First-principles data

rhombohedral CaPtF₆ (011̄2)/orthorhombic Ta₃N₅ (001) interface by r2SCAN+rVV10 with HSE06 band edges -> valence offset (film less substrate) -3.05 eV, conduction offset (film less substrate) -0.641 eV
MoSSe/MoSi₂N₄ vdW heterojunction by r2SCAN+rVV10 with HSE06 band edges -> electron barrier from the lower sheet into the upper -0.0312 eV
α-NdB₃O₆ (101̄)/cubic Si (110) interface, coincidence cell 2 by r2SCAN+rVV10 with HSE06 band edges (remark: 4f levels left out) -> valence offset (film less substrate) -3.24 eV, conduction offset (film less substrate) 3.09 eV
tetragonal SnO₂ (100)/zircon-type TaBO₄ (110) interface by r2SCAN+rVV10 with HSE06 band edges -> valence offset (film less substrate) -0.436 eV, conduction offset (film less substrate) -2.88 eV
fcc Pt (100) deposited on cubic PbSe (100) by r2SCAN+rVV10 (remark: this method failed a lab check: work of separation) -> work of separation 2.05 J/m²
cubic LiBr (110) deposited on tetragonal CuGaS₂ (110) by r2SCAN+rVV10 -> work of separation 0.654 J/m², shortest distance across 2.51 Å, interface dipole -0.935 eV
bcc K (110) deposited on cubic K₂Pt (110) by r2SCAN+rVV10 -> shortest distance across 3.13 Å, interface dipole 0.243 eV
orthorhombic KAs (001)/cubic Na₂S (110) interface, coincidence cell 2 by r2SCAN+rVV10 with HSE06 band edges -> valence offset (film less substrate) 2.80 eV, conduction offset (film less substrate) 0.558 eV
P41212 TeO2(101) on P42/mnm FeF2(001) by r2SCAN+rVV10 with HSE06 band edges -> valence offset (film less substrate) -2.17 eV, conduction offset (film less substrate) -1.76 eV
cubic LaSe (100) deposited on rock-salt MgO (100) by r2SCAN+rVV10 -> shortest distance across 2.96 Å, interface dipole 0.827 eV
film of Cr (110) on N-ended TaN (0001) (tungsten carbide type) by r2SCAN+rVV10 -> work of separation 5.60 J/m², work of adhesion (at most twice the metal's surface energy) 5.60 J/m², contact angle 38.1 degrees, spacing 1.34 Å
D03 LaMg₃ (100) deposited on hexagonal BN (0001), coincidence cell 2 by r2SCAN+rVV10 -> shortest distance across 3.39 Å, interface dipole 1.00 eV
SnSe₂/InSe vdW heterojunction by r2SCAN+rVV10 with HSE06 band edges -> electron barrier from the lower sheet into the upper -0.952 eV
R-3 BaSnF6(10-10) on Immm Rb2PtS2(001) by r2SCAN+rVV10 -> work of separation 0.340 J/m², shortest distance across 2.81 Å, interface dipole 1.87 eV
cubic ScAl₃ (111) deposited on trigonal SrMg₂As₂ (0001) by r2SCAN+rVV10 (remark: this method failed a lab check: work of separation) -> work of separation 0.980 J/m²
Al3Mg on amorphous Al2O3 by r2SCAN meta-GGA (remark: a learned potential made the glass) -> work function of the parted electrode 3.73 eV, unrelaxed work of separation 1.65 J/m²
cubic ZrN (100) deposited on rock-salt ErAs (100) by r2SCAN+rVV10 -> work of separation 1.21 J/m², shortest distance across 2.77 Å, contact potential -1.94 eV
MgCl₂/In2Se3-oct vdW heterojunction by r2SCAN+rVV10 with HSE06 band edges -> electron barrier from the lower sheet into the upper 3.67 eV
I41/amd YSi2(103) on P-3m1 CaMg2Sb2(0001) by r2SCAN+rVV10 (remark: this method failed a lab check: work of separation) -> work of separation 0.762 J/m²
W-Cu-Al compound W₂CuAl₅ [No. 123] by r2SCAN meta-GGA -> mass that the first step takes up as Mg 1.7 %
hexagonal AlN (101̄0)/scheelite-type HfGeO₄ (001) interface by r2SCAN+rVV10 with HSE06 band edges -> valence offset (film less substrate) 2.11 eV, conduction offset (film less substrate) 1.51 eV
Ba-Hg-In compound Ba₂HgIn₃ [No. 8] by r2SCAN meta-GGA -> volume 32.2 Å³ per atom
magnesium zinc selenide MgZnSe₂ [No. 122], (102) face by r2SCAN meta-GGA -> surface energy 0.48 J/m²
ilmenite-type CaSnO₃ (011̄2)/tetragonal CdGeAs₂ (100) interface by r2SCAN+rVV10 with HSE06 band edges -> valence offset (film less substrate) -3.39 eV, conduction offset (film less substrate) 0.961 eV